Simulation summary

gaseous GeOF2, name: difluorooxogermanium; ωB97M-V//ωB97X-D3(BJ); O 2p share of the extra electron's orbital in the relaxed anion: 30 %; Ge 4s share of the extra electron's orbital in the relaxed anion: 29 %; Ge 4p share of the extra electron's orbital in the relaxed anion: 20 %; F 2p share of the extra electron's orbital in the relaxed anion: 14 %